Calculated properties

With r2SCAN, we obtain for Sc4Pt7As6 [Im-3m, no. 229] a formation energy of -0.8 eV per atom. With r2SCAN, we obtain for hydrogen at an interstitial site in InAl2P3 [Cc, no. 9] a binding energy of one added H atom of -1.88 eV, a volume that one added H atom takes up of 5.9 Å³ and a change of the cell's net moment with one H atom added of 1 μB. Calculations on Bi26MnThAsSe18S2 [P1] with r²SCAN+rVV10 yield a volume of 30 Å³ per atom. With r2SCAN, we obtain for the (111) face of Ra2RhH6 [Fm-3m, no. 225] a work function of 1.5 eV. With r2SCAN, we obtain for PaGa3 [P63/mmc] a volume of 19 Å³ per atom. Calculations on fluorite-type PtGa2 with r2SCAN yield a density of 10.63 g/cm³, an energy above competing phases of -44 meV/atom, a cohesive energy of 4.42 eV/atom and a states at Fermi level of 0.36 per eV per atom. Calculations on Sc17Mo3TcO36 [P1] with r2SCAN yield a shear modulus of 78 GPa and a Young's modulus of 206 GPa. With r2SCAN, we obtain for oxygen at an interstitial site in Zr3Al [Pm-3n, no. 223] a binding energy of one added O atom of 4.60 eV, a volume that one added O atom takes up of 12.2 Å³ and a change of the cell's net moment with one O atom added of -0.85 μB. With r²SCAN+rVV10, we obtain for Ca2CdO3 [Immm, no. 71] a bulk modulus of 129 GPa. With r²SCAN+rVV10, we obtain for the (20-21) face of LaAl3C3 [P6_3/mmc, no. 194] a surface energy of 1.7 J/m². With r2SCAN, we obtain for the (113) face of LiPt2Cu3 [Pmmm, no. 47] (remark: on (113), O next to Cu and Li, H to Pt) a barrier to splitting adsorbed H2O in r2SCAN of 0.54 eV, a transition-state energy for splitting H2O in r2SCAN of -0.09 eV and an energy of H2O's fragments side by side in r2SCAN of -1.45 eV. With r²SCAN+rVV10, we obtain for AgAl5S8 [P-42m, no. 111] a magnetic moment of 0.0 μB per atom.